Calculations on Bi-site Ti in rhombohedral perovskite BiAlO3 (1/8 substitution) with DD-r2SCANH yield a computed electronic gap between occupied and empty levels of 3.341 eV, a total magnetization of the cell of 1 μB and a largest local magnetic moment (spin contribution) of 0.784 μB.